Calculated properties

Q: What does r2SCAN meta-GGA give for Ir2GaPb in P-6m2 (on the lattice of Ir2GaSb)?
A: The density of states N(E) averaged over approximately EF ± 0.2 eV is 0.472 states/eV per atom and the mean Fermi speed is 4.183 10⁵ m/s.

Task: estimate the DFT (PBE) result for BaAs2 in P6/mmm.
Answer: density of states N(E) averaged over approximately EF ± 0.2 eV 0.526 states/eV per atom

Q: What does PBE+SOC give for AlMoN2 in P-3m1 (at 1.5 GPa)?
A: The density of states N(E) averaged over approximately EF ± 0.2 eV is 0.278 states/eV per atom and the mean Fermi speed is 6.525 10⁵ m/s.

Task: estimate the SCAN result for HfSi3C2Ge2 in P3m1 (at 12 GPa).
Answer: density of states N(E) averaged over approximately EF ± 0.2 eV 0.237 states/eV per atom

Q: What does DFT-LDA give for NbS2 in P-3m1?
A: The density of states N(E) averaged over approximately EF ± 0.2 eV is 0.548 states/eV per atom and the mean Fermi speed is 4.812 10⁵ m/s.

Q: What does TPSS give for CaOsS3 in I4/mcm?
A: The density of states N(E) averaged over approximately EF ± 0.2 eV is 0.446 states/eV per atom.

Task: estimate the r2SCAN meta-GGA result for Ti4C3 in R-3m (on the lattice of Al4C3).
Answer: density of states N(E) averaged over approximately EF ± 0.2 eV 0.679 states/eV per atom

Q: What does vdW-DF2 give for PbZn4Se5 in I4/mmm (at 3 GPa) (remark: doubtful)?
A: The density of states N(E) averaged over approximately EF ± 0.2 eV is 0.178 states/eV per atom.